According to r2SCAN+rVV10 with HSE06 band edges, a film of ZnP₂(001) on monoclinic BiVO₄(010) has a band offset VBM(ZnP₂) − VBM(BiVO₄) of 1.91 eV and a band offset CBM(ZnP₂) − CBM(BiVO₄) of 0.900 eV. According to r2SCAN+rVV10 with HSE06 band edges, a film of BaSiF₆(112̄0) on RbLuSe₂(101̄4) has a band offset VBM(BaSiF₆) − VBM(RbLuSe₂) of -5.57 eV and a band offset CBM(BaSiF₆) − CBM(RbLuSe₂) of 2.09 eV. According to r2SCAN+rVV10 with HSE06 band edges, a film of ZrOS(110) on Tm₂O₃(110) (remark: 4f levels left out) has a band offset VBM(ZrOS) − VBM(Tm₂O₃) of 1.63 eV and a band offset CBM(ZrOS) − CBM(Tm₂O₃) of -0.532 eV. At the r2SCAN+rVV10 with HSE06 band edges level, a film of YOF(0001) on CaCO₃(0001) shows a band offset VBM(YOF) − VBM(CaCO₃) of -0.216 eV and a band offset CBM(YOF) − CBM(CaCO₃) of -0.689 eV. At the r2SCAN+rVV10 with HSE06 band edges level, P-3m1 Nd2O2Se(0001) on I-42d CuGaSe2(101) (remark: 4f levels left out) shows a band offset VBM(Nd₂O₂Se) − VBM(CuGaSe₂) of -0.426 eV and a band offset CBM(Nd₂O₂Se) − CBM(CuGaSe₂) of 1.19 eV. At the r2SCAN+rVV10 with HSE06 band edges level, Cmc21 Ag2GeS3(010) on P42/mnm MgF2(110) shows a band offset VBM(Ag₂GeS₃) − VBM(MgF₂) of 4.95 eV and a band offset CBM(Ag₂GeS₃) − CBM(MgF₂) of -3.06 eV. According to r2SCAN+rVV10 with HSE06 band edges, a film of BaWO₄(001) on RuS₂(100) has a band offset VBM(BaWO₄) − VBM(RuS₂) of -2.94 eV and a band offset CBM(BaWO₄) − CBM(RuS₂) of 1.53 eV. According to r2SCAN+rVV10 with HSE06 band edges, P-1 Bi4O7(010) on P-3m1 AgScSe2(0001) has a band offset VBM(Bi₄O₇) − VBM(AgScSe₂) of -1.36 eV and a band offset CBM(Bi₄O₇) − CBM(AgScSe₂) of -0.622 eV.